tetragonal InCoSc2 (#123) was studied in DFT-LDA (remark: doubtful), where its volume equals 17.5 Å³ per atom.

rhombohedral HgPb4Se5 (#166) was studied in DFT (r2SCAN), where its volume equals 28.2 Å³ per atom.

La2Pt8P (Amm2) (+0.8% uniaxial strain along [100]) was studied in PET-OMAD-S (machine-learned potential), where its volume equals 18.4 Å³ per atom.

Within r²SCAN+D3(BJ), AlGa3S4I4 (Cm) is found to have a volume of 29.5 Å³ per atom.

Within DFT (PBEsol), rhombohedral Ga2InBSb4 (#160) (at 1 gigapascals) is found to have a volume of 26.7 Å³ per atom.

tetragonal BiLa2As (#123) (at 2 gigapascals) was studied in SCAN+rVV10, where its volume equals 31.7 Å³ per atom.

Within DFT (PBEsol), hexagonal Zr4HgC2Bi (#187) is found to have a volume of 17.9 Å³ per atom.

Within DFT (r2SCAN), monoclinic GaAl5PN2Sb3 (#8) is found to have a volume of 20.2 Å³ per atom.

Y2NiAl4Si2 (I4/mmm) was studied in DFT (r2SCAN), where its volume equals 17.9 Å³ per atom.

Within PBEsol+D3, rhombohedral LaFCl2 (#160) (uniaxial [1-100] strain of +1.5%) (remark: doubtful: it relaxed to a cell whose proportions differ from the given one's by over 8%) is found to have a volume of 22.0 Å³ per atom.

orthorhombic Be4CdS3Te2 (#44) was studied in DFT (r2SCAN), where its volume equals 19.5 Å³ per atom.

Bi2TaSbO8 (P2/c) was studied in DFT (PBEsol), where its volume equals 15.7 Å³ per atom.

Within DFT (r2SCAN), hexagonal InNi3 (#194) is found to have a volume of 12.7 Å³ per atom.

Within PET-OMat-S (machine-learned potential), monoclinic BiFe2Sr2AsN (#8) is found to have a volume of 21.0 Å³ per atom.

Within DFT (PBEsol), cubic HgIr7 (#225) is found to have a volume of 14.7 Å³ per atom.

PMCA SnZnAg2S4 (#111) (P-42m atomic arrangement with 67% mixed pairs) was studied in DFT (r2SCAN), where its volume equals 22.9 Å³ per atom.